InSc2BSb4 [P-4m2]; DFT (PBEsol); volume: 29 Å³ per atom